Computed values

Compound & Space group & System & Functional & Remark & Result \\
\hline
Cd3Zn3Te4Se2 & Cm & - & r2SCAN & - & energy of formation -0.61 eV/atom \\
TiRu2NiAl2 & P4mm & Mo-on-Ti substitution, 1/4 substitution & r2SCAN & - & substitution energy 1.98 eV \\
Zr2MoB6 & P6/mmm & - & r²SCAN+SOC & - & density of states within about 0.2 eV of the Fermi level 0.383 states/eV per atom \\
scheelite-type ScVO4 & I41/a & Zn substituting for V, 1 in 4 & r2SCAN & - & substitution energy 9.30 eV \\
heazlewoodite (trinickel disulfide) & - & (0001) slab, film 9.3 angstroms in thickness & r2SCAN & - & density of states within about 0.2 eV of the Fermi level 0.813 states/eV per atom \\
Ag7Cu2 & C2/m & - & r2SCAN & - & density of states within about 0.4 eV of the Fermi level 0.258 states/eV per atom \\
Sr2ScBiO6(11-20) & R-3 & film 5.8 angstroms in thickness & r2SCAN & - & surface energy 1.13 J/m2 \\
TiNbC(11-20) & R3m & film 4.6 angstroms in thickness & HSE06 & doubtful: the k-mesh, or the interpolation on it, may be too coarse & density of states within about 0.2 eV of the Fermi level 0.543 states/eV per atom \\
La2Pt4GaAl3 & P-4m2 & neutral H interstitial, 40-atom cell & r2SCAN & - & largest shift of a host atom 0.059 Å \\
ZrSnS4 & C2/c & - & LDA & doubtful: it includes the strain energy of another functional's geometry & energy of formation -1.03 eV/atom \\
Ba5RhAu2 & Pbam & (100) surface, 9.0 Å film & HISS & - & work function 2.39 eV \\
Sr2MgAu4Ge3 & P-4m2 & - & r2SCAN & - & density of states within about 0.4 eV of the Fermi level 0.376 states/eV per atom \\
SiBiTe3 & - & freestanding sheet & HSE06 & - & ionization energy 5.76 eV \\
CdZn2S3 & R3m & (11-20) surface, 7.8 Å film & r2SCAN & - & electron affinity 3.68 eV \\
Cs2TaBr4I2 & I4/mmm & - & MACE-MPA-0 (machine-learned potential) & - & energy of formation -1.39 eV/atom \\
CsRbZn2P2 & P-3m1 & (11-20) surface, 8.1 Å film & LDA & - & electron affinity 2.29 eV \\
BaAg2SiS2Te2(100) & C2 & film 7.1 angstroms in thickness & PBEsol & - & surface energy 0.24 J/m2 \\
TiTaMo4(010) & Cmmm & film 9.5 angstroms in thickness & r2SCAN & - & density of states within about 0.2 eV of the Fermi level 1.652 states/eV per atom \\
Heusler NbCo2Al & Fm-3m & neutral Nb-on-Co antisite, 32-atom cell & r2SCAN & - & density of states within about 0.4 eV of the Fermi level 0.332 states/eV per atom; net spin moment of the cell 12 μB; largest spin moment on one atom 1.238 μB \\
orthorhombic beryllium silicon nitride & Pna21 & In-on-Si substitution, 1/8 substitution & PET-OMat-S (machine-learned potential) & - & substitution energy 5.74 eV \\
YPdAs(100) & Pnma & film 6.9 angstroms in thickness & r2SCAN & - & mean distance to the nearest neighbour 2.633 Å; distance between the film's outermost nuclei 6.178 Å; shortest distance between two atoms 2.509 Å \\
Mg2Cd3Se3Te2(11-20) & R3m & film 6.6 angstroms in thickness & HSE06 & - & calculated smallest direct gap 2.539 eV \\
monoclinic double perovskite Sr2InNbO6 & - & Zr-on-Nb substitution, 1/4 substitution & PBEsol & - & substitution energy 1.02 eV \\
HfNbSn(001) & I4/mmm & film 22.7 angstroms in thickness & LDA & - & work function 4.40 eV \\